{"compound": "Au_5 cluster on 1L-MoTe₂", "system": "lowest form found, unreacted with the surface", "method": "PBEsol", "remark": "the same calculation in r2SCAN+rVV10 missed its lab check; the flat form isn't level", "energy gain per atom on clustering of isolated adatoms (positive if clustering is favorable) [eV]": 0.97, "E_(N−1) + E1 − EN (adsorbed clusters and isolated adatom) [eV]": 1.15, "energy per atom relative to the bulk metal [eV]": 1.27, "mean adsorption energy per atom relative to free atoms (positive = exothermic) [eV]": 2.46, "fragmentation energy into adsorbed clusters of 3 and 2 atoms [eV]": 1.50}
{"compound": "one Pb atom on defect-free freestanding single-layer InSe", "system": "at the transition state for passing through", "method": "r2SCAN+rVV10", "E_def of the sheet [eV]": 4.42}
{"compound": "H₃PO₄ attack on an Al(NH₂)₂(NH₃)-NHAl(NH₂)₂(NH₃) cluster representing AlN with Al–N bond rupture in aqueous medium", "system": "3 further explicit waters, etchant at 1 mol/L, a path on which the metal first binds the new group", "method": "PBE0-D3(BJ)/SMD//B3LYP-D4", "remark": "this method missed its lab check; the change with temperature is unreliable; the metal has fewer neighbors than in many solids, so may react far more easily than its film; the metal may hold too few waters; ωB97M-V's barriers on metals are below measured ones; forms with a further bridge, which can be much lower, were left out", "per-bond log10 TST rate (rate in s⁻¹) for 1 M etchant at T = 80 °C": 5.4, "per-bond log10 TST rate (rate in s⁻¹) for 1 M etchant at T = 160 °C": 6.9}
{"compound": "clean InAs (110)", "system": "neutral B atom on In's site, 1.57 nm² cell", "method": "r2SCAN+rVV10", "mean B–host bond length with B in the top atomic layer [Å]": 2.06, "average boron–host bond length (boron in the second atomic layer) [Å]": 2.16, "⟨d(B–host)⟩ for B in atomic layer 3 [Å]": 2.17, "mean length of the B atom's bonds to the host in the fourth atomic layer [Å]": 2.18, "mean bond length ⟨d(B–host)⟩ for B at a site in the 6th atomic layer [Å]": 2.18}
{"compound": "In-Ga-Zn oxide (amorphous, 1:2:1 metal atomic ratio)", "system": "Ga atom (bonded to 4 O; 2.95 Å from the defect) at an O vacancy holding two H (charge +2; as one H on metal and a hydroxyl; the missing O was bonded to 2 Ga and 1 Zn; nearest metals Ga at 1.6 Å, Zn at 2.7 Å, Ga at 2.8 Å, Ga at 2.8 Å and Ga at 3.1 Å)", "method": "r2SCAN", "remark": "not checked against measurements; a learned potential made the glass; without the cell's charged background, about 0.2 eV higher per unit of positive charge; with the core hole its sign may differ", "initial-state Ga 1s binding energy relative to the average for gallium in the defect-free film [eV]": -0.05, "ΔEB(Ga 1s, initial state) with respect to the same site in the defect-free cell [eV]": 0.14}
{"compound": "3C-SiC", "space_group": "F-43m", "system": "Sn on C's site, charge +3, 3 unpaired electrons, no free-carrier scattering, 1e20 defects/cm³, 300 K, relaxation-time approximation", "method": "HSE06 (partly with r2SCAN force constants) + T-matrix and Boltzmann transport", "remark": "the same calculation in r2SCAN missed its lab check on dopants that give free carriers; the defect's scattering is probably a little low; leaves out scattering by the defect's spin or reorientation; may not be converged in the phonon mesh; from a small supercell, whose images affect the defect strongly", "frequency below which phonons carry 50% of the heat [THz]": 4.4, "phonon mean free path at 50% cumulative thermal conductivity [nm]": 240}
{"compound": "H-terminated Si(111) (one H per surface Si) after addition of 3.5 HF per nm²", "system": "recoil ejection of F from the surface, kick along the outward normal to the F atom, which has 1 F-Si bond to the surface and lies 0.28 Å below the highest atom, 1.15 nm² cell at 0 K, one trajectory after a recoil of 4.66 eV, the departing fragment being the kicked atoms with any ligands that hung on them, less any that have broken away", "method": "r2SCAN molecular dynamics", "remark": "may be off, as the trajectory didn't conserve energy well", "upward displacement of the departing fragment at t = 8.06 fs [Å]": 0.53, "upward displacement of the departing fragment at t = 17.01 fs [Å]": 1.01, "upward displacement of the departing fragment at t = 36.51 fs [Å]": 1.51, "upward displacement of the departing fragment at t = 56.01 fs [Å]": 2.01, "upward displacement of the departing fragment at t = 146.01 fs [Å]": 2.51, "upward displacement of the departing fragment at t = 285.51 fs [Å]": 3.03}
{"compound": "monoclinic HfO₂", "space_group": "P2₁/c", "system": "Cu interstitial adjacent to La substituting for Hf, charge +1, spin 1/2, about C1 symmetry, nucleus: Hf with 7 O at 2.06 to 2.21 Å and 1 Cu at 2.56 Å, 2.56 Å from the atom with the most spin", "method": "PBEsol on HSE06 geometries", "Voronoi atomic spin population ρ [electrons]": -0.004}